{"compound": "V5InC2", "space_group": "Immm", "method": "PET-OMat-S (machine-learned potential)", "remark": "without LO-TO splitting", "highest phonon wavenumber at q = 0 (without LO–TO splitting) [1/cm]": 631}
{"compound": "MoCo", "space_group": "Pmma", "method": "r2SCAN", "density of electronic states g(E) within roughly 0.4 eV on either side of the Fermi level [states/eV per atom]": 0.925}